According to SCAN, a two-dimensional (2D) nanosheet of hafnium zirconium titanium sulfide Hf2ZrTiS8 (remark: doubtful: it includes the strain energy of another functional's geometry) has an E_mix (reference: Hf3TiS8 and Zr3TiS8 sheets of the same type) of 0.86 meV per atom.